Ruddlesden-Popper Sr5Ti4O13 ((001) film at 0% biaxial strain, space group Ccce) was studied in r2SCAN+rVV10 (remark: not checked against measurements), where its calculated band-gap energy equals 2.25 eV.
wurtzite Al$_{0.75}$Sc$_{0.25}$N with 16.7% Gd on the cation sublattice (stress-free, one quasi-random Al28Sc12Gd8N48 cell) was studied in HSE06 on r2SCAN+rVV10 geometries (remark: this method missed its lab check; 4f levels left out), where its calculated band-gap energy (counting any defect levels) equals 4.02 eV.